Q: What does r2SCAN give for the (10-10) surface plane of Pt3Sn (space group P-6m2, #187)?
A: The specific surface energy is 1.28 J/m^2.

Q: What does PBEsol give for the (310) surface plane of La2Tm3Ru2 (space group C2/c, #15)?
A: The specific surface energy is 1.13 J/m^2.

Task: estimate the r2SCAN+rVV10 result for the (010) surface plane of Cs5C6 (space group C2221, #20).
Answer: specific surface energy 0.09 J/m^2

Q: What does r2SCAN give for the (211) surface plane of Li4Cu6Mg2As4S13 (space group I-42m, #121) (remark: may be polar)?
A: The specific surface energy is 0.53 J/m^2.

Task: estimate the r2SCAN result for the (110) surface plane of Mg4TiN4 (space group Cmcm, #63).
Answer: specific surface energy 1.36 J/m^2

Task: estimate the r2SCAN+rVV10 result for the (110) surface plane of In15GaS16 (space group Pm, #6).
Answer: specific surface energy 0.56 J/m^2

Task: estimate the r2SCAN+rVV10 result for the (10-11) surface plane of Ag3InSb2S6 (space group R3, #146) (remark: may be polar).
Answer: specific surface energy 0.64 J/m^2

Q: What does r2SCAN give for the (131) surface plane of Ca4Ga6O12(O2) (space group Cmc21, #36) (remark: may be polar)?
A: The specific surface energy is 1.38 J/m^2.